Within r2SCAN, Mn1 Pd3 V1 in C2/c is found to have a ρλ figure of merit along the worst transport axis of 27.9 ×10⁻¹⁶ Ω m². Within r2SCAN, Ca1 Ge3 Pd1 in P2/m is found to have a ρλ figure of merit along the worst transport axis of 49.8 ×10⁻¹⁶ Ω m². Au1 Ir2 La2 in Immm was studied in r2SCAN, where its ρλ figure of merit along the worst transport axis equals 20.6 ×10⁻¹⁶ Ω m². Bi1 Ca6 Si2 in Immm was studied in r2SCAN, where its ρλ figure of merit along the worst transport axis equals 118 ×10⁻¹⁶ Ω m².